[PBEsol] (100) BaRhPdSb2 surface (P4/nmm, tetragonal), 7.0 Å film: work function = 3.7 eV
[PBEsol] Mg2ScCu (P4mm, tetragonal): density of states within about 0.4 eV of the Fermi level = 0.653 states/eV per atom, shear modulus (Hill average) = 33.40 GPa, Young's modulus (Hill average) = 83.08 GPa, elastic constant C11 = 98.34 GPa, elastic constant C12 = 26.72 GPa, elastic constant C13 = 42.44 GPa
[r2SCAN+rVV10] Ti2CoIrAs2 (P-4m2, tetragonal) (remark: doubtful: it includes the strain energy of another functional's geometry): energy of mixing from TiIrAs and TiCoAs in the F-43m structure = 25.81 meV/atom
[r2SCAN] CsCoC4O4 (I-4), neutral Co vacancy, 40-atom cell, from the pure elements: formation energy = 5.2 eV